According to DFT-r2SCAN, the (2 2 1) face of L12 TiIr3 has a specific surface energy of 2.97 J/m2. At the r2SCAN+U level, the (1 1 0) face of Zn16VW7O32 (No. 5) shows a specific surface energy of 0.45 J/m2. According to DFT-r2SCAN, the (0 1 1) face of AgZn3InS5 (No. 1) has a specific surface energy of 0.43 J/m2. At the DFT-r2SCAN level, the (2 0 -1) face of Sc2CoGeSi (No. 12) shows a specific surface energy of 1.30 J/m2.